Computed values

| Crystal | Space group | Functional | Result | measured |
|---|---|---|---|---|
| lambda-LaBO3 | - | HSE06 hybrid DFT | theoretical E_g^dir 6.72 eV | - |
| BaB2O3F2 | P31m | HSE06 hybrid DFT | theoretical E_g^dir 8.77 eV; ρ_calc 4.62 g/cc; signed distance to the hull of all other phases (positive above) 9 meV per atom | - |
| LiMnP | Pnma | r2SCAN meta-GGA | theoretical E_g^dir 1.03 eV | - |
| HfW2O8 | C2/c | r2SCANh | theoretical E_g^dir 4.87 eV; theoretical E_gap with SO coupling 4.81 eV; ρ_calc 8.00 g/cc; signed distance to the hull of all other phases (positive above) 31 meV per atom | - |
| Fr3AlCl6 | C2/m | r2SCAN+rVV10 | theoretical E_g^dir 4.75 eV | - |
| Li2Mn3F12 | Cmm2 | r2SCAN+U | theoretical E_g^dir 1.35 eV | - |
| BaAg2GeS4 | I-42m | HSE06 hybrid DFT | theoretical E_g^dir 2.16 eV | - |
| ZnAl2S4 | I-4 | HSE06 hybrid DFT | theoretical E_g^dir 4.29 eV | - |
| CoAl3O6 | R-3 | r2SCAN+U | theoretical E_g^dir 3.46 eV | - |
| defect chalcopyrite CdIn2Te4 | - | HSE06 hybrid DFT | theoretical E_g^dir 1.69 eV; ρ_calc 5.55 g/cc; signed distance to the hull of all other phases (positive above) -18 meV per atom | smallest direct gap = 1.25 eV, density = 5.9 g/cm³ (defect chalcopyrite) |
| InGaF4 | P4/mbm | HSE06 hybrid DFT | theoretical E_g^dir 4.03 eV | - |
| Rb2P2S6 | Immm | HSEsol | theoretical E_g^dir 2.78 eV; ρ_calc 2.57 g/cc; signed distance to the hull of all other phases (positive above) -54 meV per atom | - |
| LuBiTa2O8 | C2 | HSE06 hybrid DFT | theoretical E_g^dir 4.75 eV | - |
| Cu2GaAlS4 | I-4 | r2SCANh | theoretical E_g^dir 2.50 eV; ρ_calc 3.95 g/cc; signed distance to the hull of all other phases (positive above) 1 meV per atom | - |
| CsCrCl3 | C2/c | r2SCAN+U | theoretical E_g^dir 1.70 eV | - |
| double perovskite Cs2AgAuCl6 | I4/mmm | HSE06 hybrid DFT | theoretical E_g^dir 1.13 eV | - |